DFT results

| Crystal | Case | Theory | Remark | Result |
|---|---|---|---|---|
| interstitial C at the asymmetric 52.2° grain boundary (3 -4 0)/(2 -11 10) (Σ75) in bcc Mo | site ranked 42 of 140 from the most stable by a learned potential, 0.67 solute atoms per nm² | RPBE | not checked against measurements | segregation energy relative to the most stable bulk Mo site (negative = bound) -1.35 eV |
| bare Ru(0001) | (2,4-dimethylpentadienyl)(ethylcyclopentadienyl)ruthenium adsorbed on a full inhibitor layer of butanal (bound by butanal → C4H7O* + ½ H2; 3.8 per nm²), 1.57 nm² cell | r2SCAN+rVV10 | not checked against measurements | adsorption energy for molecular (undissociated) adsorption, negative if favorable -0.73 eV |